First-principles data

Ge4 Ru3 W1 (space group R3); DFT-HSE06; theoretical E_gap: 0.00 eV